Calculated properties

Q: What does TASK on r2SCAN geometries give for SnO2 (P42/mnm) with W on 3.12% of the Sn sites (8.6×10²⁰ cm⁻³) (periodic array of neutral dopants, at the undoped r2SCAN lattice, no spin-orbit coupling) (remark: the same calculation in HSE06 missed its lab check; the Fermi level is uncertain; dopant states pin the Fermi level, so the carrier count is an estimate)?
A: The EF − EV is 3.482 eV and the optical band gap widening is 0.950 eV.

Task: estimate the RPBE result for pseudomorphic magnesium on a bare ZrN (100) surface (remark: the same calculation in r2SCAN+rVV10 missed its lab check on wetting).
Answer: energy change per atom on transferring metal from its unstrained bulk to monolayer 1 (negative when it wets) 0.08 eV, energy per atom to add ML 2, referenced to strain-free bulk metal 0.02 eV, energy per atom to add ML 3, referenced to strain-free bulk metal 0.03 eV, change in surface energy on adding the first monolayer, relative to the bulk metal 0.12 J m-2 and binding energy per atom of the first monolayer relative to free atoms (positive = bound) 1.25 eV

Q: What does B2GP-PLYP-D3(BJ)//ωB97X-D3(BJ) give for the reaction RuF(CO)4(g) + e⁻ → RuF(CO)3⁻(g) + CO⁺(g) + e⁻ (remark: not checked against measurements)?
A: The thermochemical threshold Eth(0 K) is 12.00 eV.

Task: estimate the HSE06 result for an O vacancy with added NH near the interface of amorphous SiO2 on amorphous InGaZnO4 (model 2) (0.5 Å into the amorphous InGaZnO4 from interface 1) (remark: one site in one model; this method missed its lab check).
Answer: isotropic HFCC (14N) of the atom with the largest spin population, charge state +1 32.5 MHz

Q: What does B2GP-PLYP-D3(BJ)//ωB97X-D3(BJ) give for the gas-phase ion-pair formation e⁻ + IrMeCl3 → IrMeCl2⁺ + Cl⁻ + e⁻ (remark: not checked against measurements; a ground state's spin is unsure)?
A: The thermochemical threshold Eth(0 K) is 8.21 eV.

Q: What does r2SCAN+rVV10 give for atomic Br adsorbed on bare α-Al2O3(0001) (θ = 0.73 nm⁻²) (remark: not checked against measurements)?
A: The energy of adsorption, negative when adsorption is favorable is -1.41 eV and the adsorption energy relative to ½ Br2 is -0.24 eV.

Q: What does ωB97M-V without VV10//ωB97X-D3(BJ) give for gaseous CoCl2 (name: cobalt dichloride)?
A: The μ is 0.00 D.

Q: What does RPBE//rev-vdW-DF2 give for the reaction SiC* → C* + Si* on Si-terminated CoSi2(111) (remark: not checked against measurements; the surface itself rearranges)?
A: The energy change of the surface reaction, each species adsorbed on its own is 0.38 eV.